Simulation summary

Calculations on an O atom (bonded to 2 In and 2 Zn at 2.09 to 2.13 Å) in InGaZnO4 (amorphous, quench rate = 3 K/ps) (defect-free, quenched sample 8) with LAK on r²SCAN geometries (remark: such values missed their lab check; a learned potential made the glass) yield a C_Q(¹⁷O) of 3.52 MHz.